Simulation summary

hybrid DFT (HSE06) run on baddeleyite-type HfO2, pair made of Ba replacing Hf and Ba replacing Hf, charge -1, spin 1/2, about C1 symmetry, nucleus: Ba with 9 O at 2.35 to 3.32 Å, part of the defect, 2.57 Å from the atom with the most spin (remark: this charge is never the stable one) finished: C_Q(¹³⁷Ba) = -103 MHz, nuclear quadrupole coupling asymmetry η = 0.85, spin-up minus spin-down electron count in the atom's Voronoi cell = -0.003 electrons, atomic d spin population ρ_d (PAW sphere) = -0.003 electrons